{"compound": "clean GaAs(001)-(2×4)β2", "system": "neutral Zn atom on Ga's site, 2.55 nm² slab cell", "method": "HSE06-D3(BJ)//r2SCAN+rVV10", "remark": "r2SCAN+rVV10 missed its lab check; a carrier lies partly on the slab's underside; its electronic state is in doubt; may include the trapping of the dopant's carrier", "segregation energy from the sixth atomic layer to the second atomic layer (a fourfold site) (negative if favourable) [eV]": -0.01, "segregation energy from the sixth atomic layer to the second atomic layer (a threefold site) (negative if favourable) [eV]": -0.45, "segregation energy to the 4th atomic layer from the 6th (negative = energetically favored) [eV]": -0.37}